Simulation summary

With AM05, we obtain for orthorhombic titanium monosilicide (Cmmm) (-0.8% isotropic strain within the (010) plane) a V/N of 14 Å^3/atom.
Calculations on TaMo2CN2 (Amm2) with DFT-LDA (remark: doubtful: it includes the strain energy of another functional's geometry) yield a formation enthalpy of -0.8 eV atom⁻¹.
With GGA-PBE, we obtain for NbMoSe3Te (P3m1) a near-Fermi-level density of states (DOS, window half-width ≈ 0.2 eV) of 0.472 states/eV per atom.
Calculations on rhombohedral Zn5S3Te2 (R3m) with r²SCAN yield a V/N of 23 Å^3/atom.
With PET-OMat-S (machine-learned potential), we obtain for rhombohedral PbSnPCl (R3m) a Voigt–Reuss–Hill shear modulus of 13.97 GPa, a VRH-averaged elastic modulus E of 35.53 GPa, an elastic constant C11 of 62.15 GPa, an elastic constant C12 of 20.18 GPa, an elastic constant C13 of 18.65 GPa and an elastic constant C33 of 23.65 GPa.
Calculations on L12 AuCu3 (Pm-3m) (under uniaxial strain of +1% in the [001] direction) with GGA-PBEsol yield a lowest optical phonon frequency at Γ (imaginary shown as negative) of 121.5 cm⁻¹.
Calculations on Li2AsPS6 (Cm) (+1% biaxial strain in the (100) plane) with r²SCAN yield a longest As bond length in the first coordination shell of 2.265 Å and a strain along the (100) plane normal of -0.365 %.
Calculations on monoclinic CsLaNi4As4 (C2/m) with GGA-PBEsol yield an a of 12.83 Å, a unit-cell edge length b of 3.930 Å, a unit cell dimension c of 7.904 Å, a density ρ of 7.069 g/cm3, an average nearest-neighbor distance of 2.499 Å and a conventional unit-cell parameter β of 108.1 deg.